First-principles data

Calculations on Y3RuSi3 (C2/m, no. 12) with DFT-r2SCAN yield a single-crystal elastic constant C11 of 179 GPa, a single-crystal elastic constant C12 of 65.1 GPa, a single-crystal elastic constant C13 of 42.8 GPa, a single-crystal elastic constant C22 of 193 GPa, a single-crystal elastic constant C23 of 66.8 GPa and a single-crystal elastic constant C33 of 206 GPa.
Calculations on KPrO2 (R-3m, no. 166) with DFT-r2SCAN yield a magnitude of e²qQ/h at the O site of 0.415 MHz and a highest O NQR frequency of 0.125 MHz.
Calculations on Sc2MnSi3 (P6_3/mmc, no. 194) with DFT-r2SCAN yield a R(450 nm) of 47 %, a R(550 nm) of 50 %, a R(633 nm) of 46 % and a R(650 nm) of 45 %.
With DFT-r2SCAN, we obtain for CaLa2Mg (P4/mmm) a Ca 3d partial density of states at the Fermi level per eV per Ca atom of 0.54, a La 5d partial density of states at the Fermi level per eV per La atom of 1.23 and a La 4f partial density of states at the Fermi level per eV per La atom of 0.11.
Calculations on Na4GaCr3O8 (R-3m) with r2SCAN+U yield an ab-plane hole mass of 4.7 m_0 and a hole eff. mass (c direction) of 8.0 m_0.
With DFT-r2SCAN, we obtain for Y7Sn3C2 (I4/mmm, no. 139) a dNN(Y–C) of 2.42 angstrom and a dNN(Y–Sn) of 3.16 angstrom.
With DFT-r2SCAN, we obtain for YPtSi2 (Cmcm) a ΔEf of -1.05 eV/atom.
With DFT-r2SCAN, we obtain for IrPd4In5 (P4/mmm) a real part of the relative permittivity at 633 nm of -3.2 and an imaginary dielectric function ε2(633 nm) of 8.6.